Computed values

Calculations on a neutral vacant copper site (VCu) in tetragonal TiNbCuAl₅ in #123 (32-atom cell) with DFT (PBEsol) yield a density of states within about 0.4 eV of the Fermi level of 0.707 states/eV per atom.
Calculations on a (100)-oriented surface of monoclinic Al₂Cu in #12 (15.9 Å film) with DFT-LDA (remark: doubtful: it includes the strain energy of another functional's geometry) yield a surface energy of 1.33 J/m2.
With DFT (PBE), we obtain for hexagonal InAlO₃ in #194 a lattice constant a of 3.286 Å and a lattice constant c of 12.03 Å.
With PET-OMat-S+D3(BJ) (machine-learned potential), we obtain for BiSbSTe2 in R3m a lowest optical phonon at the zone centre (negative if imaginary) of 41.80 cm⁻¹.
Calculations on carbon at the nitrogen position (CN) (next to 1 Si) in rhombohedral ZrGe₃Si₂N₈ in #166 (1 in 16) with DFT (PBEsol) yield a net spin moment of the cell of 1 μB and a largest spin moment on one atom of 0.347 μB.
With DFT (PBE), we obtain for B2 ruthenium monoaluminide a density of states within about 0.4 eV of the Fermi level of 0.757 states/eV per atom.
With MACE-MPA-0+D3(BJ) (machine-learned potential), we obtain for triclinic ordered Sb₂Se₁.₅Te₁.₅ in #2 an energy of formation of -0.20 eV/atom.
Calculations on W6C5 in C2/m with DFT (PBEsol) yield a lattice constant a of 5.263 Å, a lattice constant b of 9.115 Å, a lattice constant c of 5.241 Å, a density of 16.29 g/cm³, a mean distance to the nearest neighbour of 2.139 Å and a β of the conventional cell of 109.4 °.
With r2SCAN meta-GGA, we obtain for tantalum at the niobium position (TaNb) (next to 2 C and 4 N) in monoclinic Ti₃Nb₂CN₄ in #8 (25% Ta) a density of states within about 0.4 eV of the Fermi level of 0.385 states/eV per atom.
Calculations on a (001)-oriented surface of monoclinic InGaS₃ in #12 (7.0 Å film) with DFT (PBEsol) (remark: doubtful: a label or description may not fit the structure that was computed) yield an ionization energy of 5.75 eV.
Calculations on magnesium at the gallium position (MgGa) in trigonal GaP (gallium(III) phosphide) in #156 (1 in 18) with r2SCAN meta-GGA (remark: doubtful) yield a net spin moment of the cell of 0.244 μB and a largest spin moment on one atom of 0.018 μB.
Calculations on a (101̄1)-oriented surface of trigonal PtAs₂ (platinum diarsenide) in #164 (7.8 Å film) with MACE-MPA-0 (machine-learned potential) yield a surface energy of 0.38 J/m2.